Computed values

| compound | case | method | remark | result |
|---|---|---|---|---|
| Ti(NMe2)4 adsorbed on bare C54-TiSi2(001) | non-dissociative adsorption, θ = 0.64 nm⁻² | r²SCAN+rVV10 | partly dissociated, with a bond stretched by over 18%; the thin slab distorts; the surface is metastable, as it has a lower form | length of the shortest adsorbate-to-surface Ti-Si bond 2.70 angstrom; length of the shortest adsorbate-to-surface N-Ti bond 2.08 angstrom; largest Δr(Ti–N) upon adsorption 0.412 angstrom; largest Δr(C–N) upon adsorption 0.026 angstrom |
| Ti(CH3)2/TiSi(210) (Si termination, lattice parameters b < c < a) | - | rev-vdW-DF2 | - | d(Ti_ads–Si_surf), shortest 2.38 angstrom; d_min(Ti_ads-Ti_surf) 2.81 angstrom; d(C_ads–Ti_surf), shortest 2.40 angstrom; maximum Ti-C bond length within the adsorbate 2.16 angstrom; maximum C-H bond length within the adsorbate 1.12 angstrom |
| TiF4 on the bare (010) surface of orthorhombic NiSi (Pnma, b the shortest lattice parameter) | non-dissociative adsorption, θ = 0.89 nm⁻² | rev-vdW-DF2 | may include a relaxation of the slab itself; partly dissociated, with a bond stretched by over 18%; the thin slab distorts; the surface is metastable, as it has a lower form | length of the shortest adsorbate-to-surface Ti-Si bond 2.55 angstrom |
| TiCl4/CoSi2(111) adsorption system, bare substrate with Si-Co-Si trilayer termination | non-dissociative adsorption, θ = 0.91 nm⁻² | r²SCAN+rVV10 | at best metastable, as a reacted form is lower in r2SCAN+rVV10 | length of the shortest adsorbate-to-surface Ti-Si bond 2.89 angstrom; length of the shortest adsorbate-to-surface Ti-Co bond 2.43 angstrom; length of the shortest adsorbate-to-surface Cl-Si bond 2.25 angstrom; largest Δr(Ti–Cl) upon adsorption 0.299 angstrom |